With PET-OMAD-S+D3(BJ) (machine-learned potential), we obtain for a freestanding sheet of W₃Te₂Se₄ (remark: doubtful: the cell and its end members may not have kept one structure) a ΔE_mix vs. isostructural 2D WTe₂ and 2D WSe₂ of 1.350 meV per atom.